{"formula": "aqueous conversion of [Ni(C3H4N2)2(OH)(H2O)3]⁺ (octahedral, triplet, ligand bound by 2 ring N, protonated at ring N ×2) to [Ni(C3H4N2)2(OH)(H2O)]⁺ (square planar, singlet, ligand bound by 2 ring N, protonated at ring N ×2)", "case": "balanced by liquid water; ligand, in any protonation state: imidazole", "xc": "ωB97M-V/SMD//B3LYP-D4 with no outer waters", "remark": "not checked against measurements", "standard Gibbs energy change at 25 °C [kJ/mol]": 49.3}
{"formula": "alpha-cristobalite SiO₂ (101) surface carrying 4.9 × 10¹⁴ single silanols/cm²", "case": "band of the bend of OH bonded to Si (mixed with the Si-O stretch of OH bonded to Si; motion of the slab's own bonds; the lower in wavenumber of 2 such; one mode per cell) at the reacting site before the step O-SiMe3* + Sn(NMe2)4 → O-Sn(NMe2)3* + SiMe3(NMe2) (earlier: SiMe3(NMe2) binds at O-H and loses NMe2 as HNMe2), computational cell 1.6 nm² in area", "xc": "r²SCAN+rVV10", "remark": "not checked against measurements", "infrared intensity (per cell, field normal to the surface) [km/mol]": 1.8}
{"formula": "amorphous In-Ga oxide (In:Ga = 3:1)", "case": "O atom (of a hydroxyl; neighbours Ga at 1.97 Å (which has 4 O), In at 2.34 Å (5 O), In at 2.64 Å (6 O); H at 0.986 Å; 0.99 Å from the defect) at an O vacancy holding two H (charge +2; as one H on metal and a hydroxyl; the missing O was bonded to 2 In and 2 Ga; nearest metals Ga at 1.8 Å, In at 2.4 Å, Ga at 2.4 Å, In at 2.4 Å and Ga at 3.4 Å)", "xc": "HSE06 ΔSCF on r²SCAN geometries", "remark": "a learned potential made the glass; without the cell's charged background, about 0.2 eV higher per unit of positive charge", "core-level O 1s binding-energy shift (relative to its element's mean in the defect-free film) [eV]": 1.96}
{"formula": "amorphous Ga-Zn-O with Ga:Zn = 1:5", "case": "Zn atom (bonded to 4 O at 1.92 to 1.98 Å), sample 7, generated by quenching, no defect introduced", "xc": "LAK on r²SCAN geometries", "remark": "such values missed their lab check; a learned potential made the glass", "quadrupole coupling C_Q of ⁶⁷Zn [MHz]": -15.9}
{"formula": "BN", "sg": "F-43m", "case": "C on B's site next to Mg on B's site, charge +1, spin 1/2, about Cs symmetry, nucleus: N with 4 B at 1.55 to 1.57 Å, 2.33 Å from the atom with the most spin", "xc": "PBEsol on HSE06 geometries", "isotropic ¹⁴N hyperfine coupling a [MHz]": 2.72, "axial ¹⁴N hyperfine coupling b (A∥ = a + 2b) [MHz]": 3.04, "quadrupole coupling eQVzz/h of ¹⁴N [MHz]": 0.39, "net spin on the atom (in its Voronoi cell) [electrons]": 0.048}
{"formula": "α-gallium(III) nitride", "case": "Sc_Ga–P_N pair, spin-polarized, total moment 1 μB at charge state +1 and 0 μB at charge state 0", "xc": "DD-r²SCAN + one-dimensional multiphonon theory with HSE06 coupling", "remark": "the pair isn't bound at some charges; from an extrapolated curve; such values missed their lab check badly, and real capture can be far faster", "direct multiphonon capture cross-section at 300 K (hole capture at charge 0) [cm²]": 2.9e-16}
{"formula": "a single Zn adatom at a close-packed step of Al(100)", "xc": "transition-state theory on r²SCAN+rVV10", "remark": "this method missed its lab check on barriers", "rate per path of descending the step by a hop (25 °C) [s⁻¹]": 0.32, "rate per path of descending the step by a hop (100 °C) [s⁻¹]": 150, "rate per path of descending the step by a hop (250 °C) [s⁻¹]": 170000, "rate per path of descending the step by a hop (400 °C) [s⁻¹]": 8.5e+06}
{"formula": "In-Ga-Zn oxide (amorphous, 3:2:1 metal atomic ratio)", "case": "12 Zn atoms, sample 8, generated by quenching, no defect introduced", "xc": "r²SCAN with semicore states", "remark": "such values missed their lab check; a learned potential made the glass", "mean size of the quadrupole coupling C_Q of ⁶⁷Zn (over all) [MHz]": 20.8, "mean size of the quadrupole coupling C_Q of ⁶⁷Zn (over the 8 bonded to 4 O) [MHz]": 22.7, "mean size of the quadrupole coupling C_Q of ⁶⁷Zn (over the 4 bonded to 5 O) [MHz]": 17.1}
{"formula": "tetragonal barium titanium oxide", "case": "Agᵢ center", "xc": "DD-RSH-CAM", "remark": "the perfect host is probably unstable at 0 K; a lower state may be missing; less sure for a partly filled d or f shell; this method missed its lab check", "transition level above valence band (+3/+2) [eV]": 1.69, "transition level below conduction band (+3/+2) [eV]": 2.62, "transition level above valence band (+2/+1) [eV]": 2.34, "transition level below conduction band (+2/+1) [eV]": 1.97}
{"formula": "gaseous InHMe2", "case": "name: hydridodimethylindium", "xc": "binary-encounter-Bethe (BEB) theory on G0W0 levels//ωB97X-D3(BJ)", "remark": "this method missed its lab check", "peak total electron-impact ionization cross section [Å²]": 11.6}
{"formula": "InAlP2", "sg": "P-4m2", "case": "Li on Al's site, with the pure elements as reservoirs", "xc": "rev-vdW-DF2 with HSE06 band edges", "remark": "not checked against measurements", "formation energy with Fermi level in mid gap [eV]": 1.25, "most stable charge with Fermi level in mid gap [e]": -2}
{"formula": "zinc-blende gallium(III) arsenide", "sg": "F4̄3m", "case": "Sn_As center, charge 0, spin 1/2, about C1 symmetry, nucleus: As with 4 Ga at 2.45 to 2.47 Å, 3.99 Å from the atom with the most spin", "xc": "HSE06 hybrid DFT", "remark": "probably depends on the cell's size; sensitive to the k-mesh", "net spin on the atom (in its Voronoi cell) [electrons]": 0.044, "net s spin on the atom (in its PAW sphere) [electrons]": 0.001, "net p spin on the atom (in its PAW sphere) [electrons]": 0.026}
{"formula": "a shorted capacitor of polar (Pca21) ZrO2 (111) between Re(0001) electrodes", "case": "6 cation planes thick, hcp Re strained to fit the film, abrupt single-domain model, polarization counted from cubic fluorite", "xc": "r²SCAN+rVV10", "remark": "not checked against measurements", "lower principal strain of the electrode to fit the film (positive if tensile) [%]": -1.7, "higher principal strain of the electrode to fit the film (positive if tensile) [%]": 0.9}
{"formula": "amorphous InGaZnO4 with 6.9 OH per nm²", "case": "band of the O-H stretch of weakly hydrogen-bonded OH bonded to Ga and In (one mode per cell) at the reacting site after the step O-H* + O-SiMe2(NMe2)* → (O)2SiMe2* + HNMe2 (earlier: SiMe2(NMe2)2 binds at O-H and loses NMe2 as HNMe2), 1.2 nm² cell", "xc": "r²SCAN+rVV10", "remark": "such values missed their lab check in r2SCAN+rVV10; one small patch, and a learned potential made the glass; the product may have lower forms", "harmonic wavenumber [cm-1]": 3690, "harmonic wavenumber with D in place of H [cm-1]": 2686}
{"formula": "a-Ru₄₈Al₁₂N₄₀", "case": "liquid-quenched, without atomic vibrations", "xc": "r²SCAN + Kubo-Greenwood on PBEsol geometries", "remark": "this method missed its lab check on glasses; some light atoms bonded to each other; not fully relaxed; a learned potential made the glass", "residual resistivity [μΩ cm]": 235}
{"formula": "monoclinic hafnium dioxide", "sg": "P2₁/c", "case": "Y_Hf–Y_Hf pair, charge -1, spin 1/2, about C1 symmetry, nucleus: O with 2 Hf at 2.00 to 2.09 Å and 1 Y at 2.17 Å, 2.82 Å from the atom with the most spin", "xc": "HSE06 hybrid DFT", "remark": "a lower, rearranged state exists", "principal ¹⁷O hyperfine value (smallest in size) [MHz]": -0.37, "principal ¹⁷O hyperfine value (middle in size) [MHz]": -0.51, "principal ¹⁷O hyperfine value (largest in size) [MHz]": -14.6, "core-polarization part of the isotropic ¹⁷O hyperfine coupling [MHz]": 3.80}
{"formula": "the reaction CH2CHCH2* → CH2CHCH* + H* on Si-terminated MnP-type RhSi(011) (axes b < a < c) precovered with 6.3 Cl per nm²", "case": "1.58 nm² cell", "xc": "harmonic transition-state theory on optB88-vdW//rev-vdW-DF2", "remark": "the same calculation in rev-vdW-DF2 missed its lab check on clean surfaces' barriers; the barrier may be too low, as DFT didn't follow the whole path", "log10 of the forward rate constant in s⁻¹ (200 °C)": 2.8, "log10 of the forward rate constant in s⁻¹ (300 °C)": 4.7, "log10 of the forward rate constant in s⁻¹ (400 °C)": 6.0, "log10 of the backward rate constant in s⁻¹ (300 °C, per site at unit coverages)": 3.6}
{"formula": "amorphous Ga-Zn-O with Ga:Zn = 1:1", "case": "O atom (bonded to 1 Ga and 2 Zn; 2.73 Å from the defect) at an O vacancy (charge 0; the missing O was bonded to 2 Ga and 1 Zn; nearest metals Ga at 1.4 Å, Zn at 1.8 Å, Ga at 2.0 Å, Zn at 3.1 Å and Zn at 3.2 Å)", "xc": "r2SCAN meta-GGA", "remark": "such values missed their lab check; a learned potential made the glass", "quadrupole coupling C_Q of ¹⁷O [MHz]": 5.35, "field-gradient asymmetry η": 0.22}
{"formula": "gas–solid reaction W(C₆H₆)₂(g) + 3 NH₃(g) → W(s) + 9/2 C₂H₄(g) + 3 HCN(g), written per W(C₆H₆)₂ molecule", "xc": "optB88-vdW//rev-vdW-DF2", "remark": "this method missed its lab check, putting depositions too far uphill", "electronic reaction energy [eV]": 4.55, "reaction free energy with each gas at 1 bar (200 °C) [eV]": 0.96, "reaction free energy with each gas at 1 bar (300 °C) [eV]": 0.30, "reaction free energy with each gas at 1 bar (400 °C) [eV]": -0.36}
{"formula": "amorphous In-Zn oxide (In:Zn = 2:1)", "case": "O atom (bonded to 2 In and 2 Zn; 3.66 Å from the defect) at interstitial H (charge -1; as H on metal; nearest metals Zn at 1.7 Å, In at 2.1 Å, In at 2.2 Å, In at 3.0 Å and In at 3.0 Å)", "xc": "r2SCAN meta-GGA", "remark": "such values missed their lab check; a learned potential made the glass; usually not the lowest form at this charge", "quadrupole coupling C_Q of ¹⁷O [MHz]": -2.50, "field-gradient asymmetry η": 0.45}
{"formula": "interstitial H near the Al₂O₃/Ge(001) interface", "case": "4.6 Å into the amorphous Al2O3 from interface 1, the upper (001) face of Ge against Al2O3, bonded to 1 O at charge +1, bonded to 2 Al at charge -1", "xc": "HISS", "remark": "one site in one model; one charge is only metastable; includes a wider rearrangement of the stack; the same calculation in HSE06 missed its lab check", "transition level above valence band of Ge (+1/-1) [eV]": 2.27}
{"formula": "Ir diffusion along the Σ5 (310)[001] symmetric tilt grain boundary in fcc Rh", "xc": "GGA-PBEsol", "remark": "the same calculation in r2SCAN missed its lab check", "segregation energy from its most stable site in bulk Rh (negative if bound) [eV]": -0.05}
{"formula": "the gas-phase oxidative addition Ru(CH2CHCH2)2 + SiH2Cl2 → Ru(CH2CHCH2)2(SiH2Cl)Cl", "xc": "transition-state theory with Eckart tunneling on PW6B95-D3(BJ)//ωB97X-D3(BJ)", "remark": "the same calculation in ωB97M-V missed its lab check on rates; overstated, as the saddle lies below the reactants; may be far slower at low pressure", "log10 of the rate constant in cm³ molecule⁻¹ s⁻¹ (100 °C, high-pressure limit)": -9.8, "log10 of the rate constant in cm³ molecule⁻¹ s⁻¹ (200 °C, high-pressure limit)": -10.9, "log10 of the rate constant in cm³ molecule⁻¹ s⁻¹ (300 °C, high-pressure limit)": -11.7, "log10 of the rate constant in cm³ molecule⁻¹ s⁻¹ (400 °C, high-pressure limit)": -12.3}
{"formula": "clean anatase TiO₂(101)", "case": "O atom (bonded to N) of intact adsorbed N2O, adsorption density 0.86 nm⁻²", "xc": "r²SCAN on r²SCAN+rVV10 geometries", "Bader charge of O (ground state) [e]": -0.29}
{"formula": "amorphous Ga-Zn-O with Ga:Zn = 2:1", "case": "O atom (bonded to 2 Ga and 1 Zn; 3.86 Å from the defect) at an O vacancy holding two H (charge 0; as two H on metals; the missing O was bonded to 3 Ga; nearest metals Ga at 1.8 Å, Ga at 2.1 Å, Ga at 2.2 Å, Zn at 3.4 Å and Ga at 3.5 Å)", "xc": "r2SCAN meta-GGA", "remark": "not checked against measurements; a learned potential made the glass; with the core hole its sign may differ", "initial-state O 1s binding-energy shift (relative to its element's mean in the defect-free film) [eV]": 0.26, "initial-state O 1s binding-energy shift (relative to the same atom without the defect) [eV]": -0.01}
{"formula": "reaction Zr(cyclo[CCHCHCHCH])(CH3)2(Cp)* → Zr(CH3)2(Cp)* + cyclo[CCHCHCHCH]* on Al-terminated D023-ZrAl3(110)", "xc": "harmonic transition-state theory on r²SCAN+rVV10//rev-vdW-DF2", "remark": "the same calculation in rev-vdW-DF2 missed its lab check on barriers; no saddle was found on the path", "log10 of the forward rate constant in s⁻¹ (200 °C)": 11.1, "log10 of the forward rate constant in s⁻¹ (300 °C)": 11.5, "log10 of the forward rate constant in s⁻¹ (400 °C)": 11.7, "log10 of the backward rate constant in s⁻¹ (300 °C, per site at unit coverages)": 10.5}
{"formula": "wurtzite AlN", "sg": "P63mc", "case": "B on Al's site next to interstitial N, charge +1, spin 1, about Cs symmetry, nucleus: N with 1 N at 1.27 Å, 1 B at 1.62 Å and 1 Al at 2.02 Å, part of the defect and with the most spin", "xc": "r²SCAN on HSE06 geometries", "remark": "the ground state is unsure; in a test radical the isotropic part was over 25% off the all-electron value", "isotropic ¹⁴N hyperfine coupling a [MHz]": 26.6, "axial ¹⁴N hyperfine coupling b (A∥ = a + 2b) [MHz]": 14.6}
{"formula": "clean Ru(0001)", "case": "C atom (bonded to 3 H and C) of intact adsorbed Pt(MeCp)Me3, adsorption density 0.99 nm⁻²", "xc": "PBEsol ΔSCF on r²SCAN+rVV10 geometries", "remark": "not checked against measurements; partly dissociated, with a bond stretched by over 18%; at best metastable, as a reacted form is lower", "core-level C 1s binding-energy shift (relative to C bonded to 3 H and C in gaseous Pt(MeCp)Me3, after adding the adsorbate-free surface's work function) [eV]": -1.05}
{"formula": "fluorinated bixbyite In2O3(111), with 3.4 F per nm²", "case": "ligand transfer F* + SiHCl(CH3)2 → H* + SiFCl(CH3)2, which hands H to a top In atom (originally bonded to 3 O and 3 F), 1.78 nm² cell", "xc": "transition-state theory on ωB97M-V//r²SCAN+rVV10", "remark": "r2SCAN+rVV10 missed its lab check on barriers; the reagent may bind far more strongly at the surface's O", "log10 of the rate constant of crossing the barrier in s⁻¹ (from the adsorbed state, 150 °C)": 1.0, "log10 of the rate constant of crossing the barrier in s⁻¹ (from the adsorbed state, 250 °C)": 3.2, "log10 of the rate constant of crossing the barrier in s⁻¹ (from the adsorbed state, 350 °C)": 4.6}
{"formula": "C", "sg": "Fd-3m", "case": "Mn on C's site, charge +1, spin 1, about C3v symmetry, nucleus: Mn with 12 C at 1.77 to 2.56 Å, part of the defect and with the most spin", "xc": "PBEsol on HSE06 geometries", "remark": "not checked against measurements", "quadrupole coupling eQVzz/h of ⁵⁵Mn [MHz]": 1.17}
{"formula": "diffusion of the pair of substitutional B and a vacancy on Si sites along the (101) twin boundary in MnP-type NiSi", "xc": "RPBE", "remark": "not checked against measurements", "migration barrier (along [010]) [eV]": 1.03, "migration barrier (along [-101]) [eV]": 1.35, "migration barrier in the easiest direction minus the bulk's [eV]": 0.25, "migration barrier in the easiest direction minus the bulk's, plus the segregation energy [eV]": 0.20}
{"formula": "extra Si atom at an interstitial site near the SiO₂/Si₃N₄ interface", "case": "located 2.4 Å from interface 1 within a-Si₃N₄, at q = +2 bonded to 2 N + 1 O + 1 Si, at q = -2 bonded to 2 N + 1 Si", "xc": "HSE06 hybrid DFT", "remark": "one site in one model", "net spin moment (charge state +1) [μB]": 1, "length of the Si atom's shortest bond, to N (charge state +1) [Å]": 1.667, "intrinsic atomic orbital (IAO) charge of the Si atom (charge state +1) [e]": 1.07, "largest Hirshfeld spin of one atom, on Si (charge state +1) [μB]": 0.51}